- monoclinic CuZn3O4 in C2/m, #12, -1.5% biaxial strain in the (001) plane: hybrid DFT (HSE06) magnetization M 0.1 μB per atom
- trigonal ordered Cd0.5Zn0.5O in P3m1, #156: DFT-PBE (remark: without LO-TO splitting) ω_max(Γ) 522 cm^-1
- trigonal Pb3Ge2Si in P3m1, #156, at 1.5 GPa: WC average DOS within approximately ±0.2 eV of the Fermi level 0.148 states/eV per atom
- trigonal GeBi2Sb2Se7 in P3m1, #156, -1% biaxial strain in the (0001) plane: HSE06@PBE (remark: doubtful: the step to a band edge, which was taken from another method's bands, may not hold here) calculated bandgap energy 0.4 eV